When gaseous MoCp(allyl)⁺ (quartet, cation of: (allyl)(cyclopentadienyl)molybdenum) is calculated with ωB97M-V//ωB97X-D3(BJ) (remark: a ground state's spin is unsure), the electronic energy of the doublet relative to the quartet is 0.04 eV.

When an O atom (neighbours Ga at 1.79 Å (which has 4 O), Ga at 1.82 Å (4 O), Zn at 2.34 Å (5 O)) in non-crystalline In–Ga–Zn oxide with [In]:[Ga]:[Zn] = 1:3:6 (quenched structure 2, no defects, broadening of 1 eV, energy axis shifted so the ZnO peak matches experiment) is calculated with r²SCAN with a full core hole (remark: such values missed their lab check; a learned potential made the glass), the onset of the O K-edge absorption (where the cross-section reaches 0.25 Mb) is 532.07 eV, the centroid of the O K-edge absorption (over 528 to 548 eV) is 538.69 eV, the peak energy of the O K-edge absorption (1st of 3 peaks) is 534.5 eV, the peak energy of the O K-edge absorption (2nd of 3 peaks) is 540.0 eV and the peak energy of the O K-edge absorption (3rd of 3 peaks) is 545.3 eV.

We ran r²SCAN+rVV10 on a 3-atom Ru cluster on chlorinated monoclinic HfO2(-111), with 2.3 terminal Cl and 6.9 bridging Cl per nm² (energetically lowest form found, including reactive binding to the surface) (remark: may include a change of the surface itself; it reacts with the surface, and a lower structure may well be missing) and found that its shortest Ru-Ru distance within the cluster is 2.24 Å, its shortest distance to a surface Cl atom is 2.33 Å, its net Bader charge on the cluster is 0.39 e, its net Hirshfeld spin moment on the cluster is 0.2 μB and its adhesion energy against the free cluster frozen in this shape (positive if bound) is 6.80 eV.

When the aqueous reaction H3PO4 + Ge(OH)3(OGe(OH)3) → P(O)(OH)2(OGe(OH)3) + Ge(OH)4 (undissociated molecules at 1 mol/L in pure water, no explicit solvent) is calculated with r²SCAN-D4/SMD//B3LYP-D4 (remark: checked against only a few measurements), the Gibbs energy of reaction at 25 °C is -0.5 kJ/mol.

When the removal of one surface atom as AlBr3(g) on HBr/AlN(10-10) (4.3 molecules nm⁻² adsorbed on the clean surface) (A = 0.93 nm² per surface cell) is calculated with r²SCAN+rVV10 (remark: not checked against measurements; an upper bound), the removal energy (at the easiest site found, with any ligands taken from the surface) is 7.49 eV.

When the aqueous Si(OH)2F-OSiH3 + HF + H3O⁺ reaction (Si–O cleavage, SiO2 cluster model) (with 3 extra water molecules treated explicitly, 1 mol L⁻¹ preassembled etchant, via an associative pathway) is calculated with PBE0-D3(BJ)/SMD//B3LYP-D4 (remark: this method missed its lab check), the Gibbs energy of the reactant complex relative to the separated reactants (25 °C) is 20.3 kJ/mol, the Gibbs energy of the first transition state relative to the separated reactants (Si-F forms and H transfer, 25 °C) is 58.4 kJ/mol, the Gibbs energy of the first intermediate relative to the separated reactants (adduct, 25 °C) is 34.8 kJ/mol, the Gibbs energy of the second intermediate relative to the separated reactants (adduct, 25 °C) is 35.2 kJ/mol, the Gibbs energy of the third transition state relative to the separated reactants (Si-O breaks, 25 °C) is 45.1 kJ/mol and the Gibbs energy of the product complex relative to the separated reactants (25 °C) is 17.4 kJ/mol.

We ran PBEsol + Boltzmann transport with a constant mean free path on hexagonal Sc5Ge3 (space group P6_3/mcm) (r²SCAN geometry) (remark: not checked against measurements) and found that its transverse orbital magnetoresistance Δρ/ρ (averaged over three axes, with field times mean free path at 100 T nm) is 2.1 %, its transverse orbital magnetoresistance Δρ/ρ (averaged over three axes, with field times mean free path at 1000 T nm) is 47 %, its longitudinal orbital magnetoresistance Δρ/ρ (averaged over three axes, with field times mean free path at 100 T nm) is 0.82 % and its longitudinal orbital magnetoresistance Δρ/ρ (averaged over three axes, with field times mean free path at 1000 T nm) is 15 %.

When the etch reaction ZrF4(s) + CH3OH(g) → ZrF3(OCH3)(g) + HF(g) of bulk crystalline ZrF4 (space group C2/c) is calculated with ωB97M-V//r²SCAN+rVV10 (remark: only r2SCAN+rVV10 has a lab check's verdict), the overall reaction energy per atom removed is 2.97 eV.

When an O atom (bonded to 2 In and 1 Zn; 2.88 Å from the defect) at an O vacancy (charge 0; the missing O was bonded to 2 In, 1 Ga and 1 Zn; nearest metals Ga at 1.6 Å, Zn at 1.7 Å, In at 2.5 Å, In at 3.2 Å and Ga at 3.8 Å) in a-InGaZnO4 at a low density of 5.24 g/cm³ is calculated with LAK on r²SCAN geometries (remark: such values missed their lab check; a learned potential made the glass; the sign means little, as η is near 1), the quadrupole coupling C_Q of ¹⁷O is 4.01 MHz.

When a random distribution of Rh on the Si sublattice of orthorhombic RhSi (rhodium silicide) (space group Pnma) (Si-site fraction 6%, overall site fraction 3.0/100) is calculated with PBEsol (remark: a cell changed shape, which a film might not allow), the shortest distance from Si to the nearest Si is 2.58 Å, the shortest distance from Si to the nearest Rh is 2.27 Å and the shortest distance from Rh to the nearest Rh is 2.51 Å.

When the ligand transfer F* + Si(CH3)4 → CH3* + SiF(CH3)3, which hands CH3 to a top Al atom (originally bonded to 6 F) on (01-12) surface of α-AlF3 at its hexacoordinate site (A = 1.92 nm² per surface cell) is calculated with rev-vdW-DF2//r²SCAN+rVV10 (remark: not checked against measurements), the adsorption energy before reaction (negative if bound) is -0.74 eV, the reaction energy (from the separated reactants to the adsorbed products, before desorption) is 0.38 eV and the reaction energy (from the separated reactants to the separated products, in the surface's lowest form found) is 0.42 eV.

We ran CCSD(T)//ωB97X-D3(BJ) on the gas-phase ion-pair formation e⁻ + AlHBr2 → AlBr2⁺ + H⁻ + e⁻ (remark: not checked against measurements) and found that its thermochemical threshold energy at 0 K is 10.34 eV.

We ran a mean-field microkinetic model on RPBE//rev-vdW-DF2 (worse than guessing on published processes) on AB-type thermal ALD of Ru on Ru(0001) (A = [RuCl2(CO)3]2, B = N2O) (doses: 10 Pa for 2 s then 100 Pa for 10 s, with 5 s purges) (remark: this model missed its lab check; the model has no sink for the precursor's carbon, so any that stays limits growth; no growth of Ru; that may be false, as this functional puts deposition too far uphill; not yet steady) and found that its net Ru growth per cycle (300 °C) is 0.052 atoms/nm².

When a C atom (in CH3; bonded to 3 H, and to 2 Ru and Al of the surface) of reacted ZnMe2 (split into CH3Zn (on Ru) and CH3 (on Al and Ru)) on pristine RuAl (110) facet (1.00 nm⁻² coverage) is calculated with r²SCAN ΔSCF on r²SCAN+rVV10 geometries (remark: its lab check passed, but had no case like this; other products may be lower), the core-level C 1s binding energy (from the Fermi level, calibrated to one measured line) is 284.05 eV.

When BBB on Ru/Si-terminated RuSi(110) (CsCl prototype) is calculated with RPBE//rev-vdW-DF2 (remark: the same calculation in rev-vdW-DF2 missed its lab check; the surface itself rearranges), the formation energy (against BH3(g) and H2(g)) is -0.71 eV.

We ran r²SCAN with HSE06 band edges on H at an interstitial site (H_i) in alpha-quartz silica (space group P3_221) and found that its highest stable charge is 1 e and its lowest stable charge is -1 e.

When the transition state of the gas-phase ligand exchange TaBr5 + SiH2Cl2 → TaHBr4 + SiHBrCl2 (singlet path) is calculated with ωB97X-D3(BJ), the magnitude of the imaginary frequency is 52 cm-1, the Ta-Si distance (additional bond between the two reactants) is 3.27 Å, the Ta-Si Mayer bond order (additional bond between the two reactants) is 0.16 and the total Hirshfeld charge on the first reactant's atoms is 0.10 e.

We ran r²SCAN-D4/SMD//B3LYP-D4 on the aqueous cleavage of the Ge-H bond of GeH(GeH3)2-H (a cluster model of germanium) by HF2⁻ (6 further explicit waters, etchant at 1 mol/L, direct path with no adduct) (remark: this method missed its lab check) and found that its Gibbs energy of the reactant complex relative to the separated reactants (25 °C) is 31.7 kJ/mol, its Gibbs energy of the transition state relative to the separated reactants (Ge-F forms, Ge-H breaks and H transfer, 25 °C) is 126.4 kJ/mol and its Gibbs energy of the product complex relative to the separated reactants (25 °C) is 27.0 kJ/mol.

When the reaction Mo(MeCp)(CO)2(NO) → Mo(MeCp)(CO)(NO)* + CO* (Mo(MeCp)(CO)2(NO) = dicarbonyl(methylcyclopentadienyl)(nitrosyl)molybdenum) on bare TiN(100) (1.16 nm² cell, gas at 10 Pa) is calculated with transition-state theory on optB88-vdW//r²SCAN+rVV10 (remark: r2SCAN+rVV10 missed its lab check on sticking probabilities; with estimated vibrations), the log10 of the rate constant of the reaction from the adsorbed state in s⁻¹ (250 °C) is 2.7.

We ran optB88-vdW//rev-vdW-DF2 on Al(N(CH3)2)2(MeCp) adsorbed on Al/Sc-terminated Al3Sc(111) (remark: the same calculation in rev-vdW-DF2 missed its lab check on binding energies) and found that its harmonic free energy of adsorption at 10 Pa (200 °C) is -0.62 eV, its harmonic free energy of adsorption at 10 Pa (300 °C) is -0.28 eV and its harmonic free energy of adsorption at 10 Pa (400 °C) is 0.06 eV.

When an O atom (bonded to 2 Ga and 2 Zn at 1.89 to 2.07 Å) in amorphous Ga-Zn oxide (Ga:Zn = 2:1) (defect-free, quenched sample 1) is calculated with LAK on r²SCAN geometries (remark: such values missed their lab check; a learned potential made the glass), the quadrupole coupling C_Q of ¹⁷O is 3.16 MHz.

We ran r²SCAN+rVV10 on wurtzite-type GaN with indium substituted on 25% of the cation sites (0 GPa, Ga36In12N48 quasirandom supercell, single configuration, one polar domain) (remark: this method missed its lab check) and found that its piezoelectric constant d33 is 3.9 pm/V, its piezoelectric constant d31 is -2.0 pm/V, its piezoelectric constant d15 is -4.3 pm/V and its piezoelectric constant d33,f of a clamped film (along c) is 2.77 pm/V.

We ran PBEsol on rescaled r²SCAN geometries on a free-standing 1.51 nm diameter [100] nanowire of Al (space group Fm-3m) (45 atoms per repeat, 300 K, current along the wire) (remark: not checked against measurements) and found that its ballistic conductance (Fermi level shifted by -0.2 eV) is 27.5 G₀, its ballistic conductance (Fermi level shifted by -0.1 eV) is 28.8 G₀, its ballistic conductance (Fermi level shifted by +0.1 eV) is 29.4 G₀ and its ballistic conductance (Fermi level shifted by +0.2 eV) is 30.2 G₀.

We ran r²SCAN+rVV10 on the etch step *MoO2 + *Cl → MoO2Cl(g) (the Mo is an adatom, and takes Cl from the terrace) on Mo(110) with 0.9 Cl per nm² on its terrace (1.12 nm² cell) (remark: not checked against measurements; no saddle was found; the open-shell product is less sure) and found that its activation barrier is 6.48 eV.

When the model's 3 O atoms bonded to five Y in the amorphous Y2O3 in a stack of amorphous Y2O3 on an amorphous SiO2 substrate is calculated with PBEsol on HSE06 geometries (remark: atoms' shifts narrowly missed their lab check; one small model of the interface), the mean initial-state O 1s binding-energy shift (relative to the mean line inside the amorphous Y2O3) is 0.17 eV, the lowest initial-state O 1s binding-energy shift (relative to the mean line inside the amorphous Y2O3) is 0.03 eV and the highest initial-state O 1s binding-energy shift (relative to the mean line inside the amorphous Y2O3) is 0.31 eV.

We ran HSE06 on r²SCAN geometries on an O atom (bonded to 1 In, 1 Ga and 1 Zn; 3.24 Å from the defect) at an O vacancy holding one H (charge +1; as H on metal; the missing O was bonded to 1 In and 2 Ga; nearest metals Ga at 1.8 Å, In at 2.1 Å, Ga at 2.8 Å, Ga at 3.2 Å and Ga at 3.2 Å) in non-crystalline In–Ga–Zn oxide with [In]:[Ga]:[Zn] = 1:3:2 (remark: such values missed their lab check; a learned potential made the glass) and found that its quadrupole coupling C_Q of ¹⁷O is 6.11 MHz.

We ran LAK + defect scattering theory on Ge replacing Zr (Ge_Zr) in orthorhombic ZrSi2 (zirconium disilicide) (space group Cmcm) (remark: not checked against measurements) and found that its residual resistivity in the dilute limit (averaged over directions) is 19.8 μΩ cm per at.%.

We ran B2GP-PLYP-D3(BJ)//ωB97X-D3(BJ) on the gas-phase dissociation SbH2(SMe) → SbH2 + SMe (remark: not checked against measurements) and found that its bond dissociation energy at 0 K is 2.34 eV.

When wurtzite AlN with Mg on 4.17% of the cation sites and Zr on 4.17% of the cation sites (stress-free, one quasi-random Al44Mg2Zr2N48 cell) is calculated with r²SCAN+rVV10 (remark: this method missed its lab check), the optical permittivity perpendicular to c is 4.36 and the optical permittivity along c is 4.58.

When the reaction Ge (adatom) + Ga (top layer) → Ge (top layer) + Ga (adatom) (incorporation of an adatom) on unpassivated clean GaN(10-10) surface (lateral cell area of 1.32 nm²) is calculated with RPBE//r²SCAN+rVV10 (remark: not checked against measurements), the incorporation energy (negative if favourable) is -0.62 eV.

We ran PBE0-D3(BJ)/SMD//B3LYP-D4 with no outer waters on the aqueous conversion of [Sr(H2PO4)(H2O)7]⁺ (square antiprismatic, singlet, ligand bound by 1 phosphoryl O, protonated at phosphoryl O ×2) to [Sr(H2PO4)(H2O)8]⁺ (tricapped trigonal prismatic, singlet, ligand bound by 1 phosphoryl OH, protonated at coordinated phosphoryl O and phosphoryl O) (balanced by liquid water; ligand, in any protonation state: phosphate) (remark: not checked against measurements) and found that its standard Gibbs energy change at 25 °C is 24.3 kJ/mol.

We ran PBE0-D3(BJ)//ωB97X-D3(BJ) on gaseous BCl2(NHtBu) (name: (tert-butylamino)dichloroborane) (remark: not checked against measurements; the ion is at best metastable) and found that its anion vertical detachment energy is 1.17 eV.